transition-state theory on r²SCAN+rVV10 predicts that bis(ethylbenzene)molybdenum adsorbed on methylated amorphous SiO2 (a model of SiOCH), with 2.8 Si-CH3 and 1.4 OH per nm² (1.45 nm² cell, gas at 10 Pa) (remark: not checked against measurements; one patch of a glass that a learned potential made; the slab may have a lower form) has a log10 θ_eq of the intact molecule at 250 °C, neglecting reactions of -6.8.
transition-state theory on optB88-vdW//r²SCAN+rVV10 gives acetylacetone (enol) adsorbed on β-Si3N4(0001) with 6.0 OH and 6.0 NH per nm² (1.50 nm² cell, gas at 10 Pa) (remark: not checked against measurements; the slab has a lower form) a log10 θ_eq of the intact molecule at 250 °C, neglecting reactions of -5.3.